Computed values

Zr(CO3)2 (Fdd2) by r2SCAN+rVV10 => total magnetic moment per atom 0.0 μB per atom
InTiO3 (Cmc21) by r2SCAN+U => total magnetic moment per atom 0.0 μB per atom
Zr6MnBi2 (P-62m) by r2SCAN meta-GGA => total magnetic moment per atom 0.0 μB per atom
SrSb2Te4 (P-3m1) by r2SCAN meta-GGA => total magnetic moment per atom 0.0 μB per atom
GeSe3 (P21/c) by r2SCAN+rVV10 => total magnetic moment per atom 0.0 μB per atom
Zn2HfSnN4 (I-4) by r2SCAN+rVV10 => total magnetic moment per atom 0.0 μB per atom
CaTiNb2N5 (P21/m) by r2SCAN meta-GGA => total magnetic moment per atom 0.0 μB per atom
Zn2Al2O5 (P21) by r2SCAN meta-GGA => total magnetic moment per atom 0.0 μB per atom
K2ReCl2F4 (P-1) by r2SCAN+rVV10 => total magnetic moment per atom 0.0 μB per atom
NaMgHf3N5 (Cm) by r2SCAN meta-GGA => total magnetic moment per atom 0.0 μB per atom
HoFeC2 (Amm2) by r2SCAN meta-GGA (remark: 4f moments left out) => total magnetic moment per atom 0.0 μB per atom
BaSrGe (Pnma) by r2SCAN meta-GGA => total magnetic moment per atom 0.0 μB per atom
Li22Co11O20F4 (C2) by r2SCAN+U (remark: the magnetic order is undecided) => total magnetic moment per atom 0.6 μB per atom
Cd4AsSe2I (I-42m) by r2SCAN+rVV10 => total magnetic moment per atom 0.0 μB per atom
CuAl3O6 (R3) by r2SCAN meta-GGA => total magnetic moment per atom 0.2 μB per atom
CuGaMoO5 (P21/c) by r2SCAN meta-GGA => total magnetic moment per atom 0.0 μB per atom